Computed values

We ran r2SCAN+U on Y12Cu11WO28 [P1] and found that its computed band gap is 1.41 eV. When the (10-17) face of Ac3MgAgAs4 [R3m] is calculated with r2SCAN+rVV10 (remark: may be polar), the surface energy γ is 0.71 J/m^2. We ran G0W0 from r2SCAN on caesium metaphosphate (CsPO3) [Pnma] (start: r²SCAN) and found that its smallest direct quasiparticle gap from G0W0 on top of r2SCAN is 8.49 eV and its minimum direct gap minus fundamental gap from G0W0 on top of r2SCAN is 0.06 eV. When NiCo2SnO6 [Pc] is calculated with r2SCAN+U+rVV10, the formation energy per atom is -1.32 eV atom⁻¹. When WNiB [P-62m] is calculated with r2SCAN, the mean atomic volume is 10.3 Å^3/atom. We ran r2SCAN on Zr2Co12P7 [P-6] and found that its K0 is 232 GPa. We ran r2SCAN on CaY2HfSe6 [P2_1/c] and found that its calculated density is 4.98 g/cm3, its energy relative to the most stable decomposition products is 8 meV/atom and its cohesive energy per atom is 5.21 eV atom⁻¹. When germanium(II) telluride (GeTe) [Cmcm] is calculated with r2SCAN+rVV10, the net spin moment is 0.00 μB/atom. When YCoSi2 [R-3m] is calculated with the RPA on formation and cohesion (on r2SCAN's orbitals), the RPA cohesive energy is 5.07 eV atom⁻¹. We ran r2SCAN+rVV10 on CaBiO(PO4) [P2_1/c] and found that its weight fraction released as O2 in the first step is 2.1 %. When Cu2Zn3S4 [Cm] is calculated with r2SCAN+rVV10, the mean atomic volume is 18.3 Å^3/atom. When aluminium orthophosphate (AlPO4) [Cc] is calculated with a fit to the RPA's screening (on r2SCAN's bands), the range-separation parameter μ is 1.32 Å⁻¹.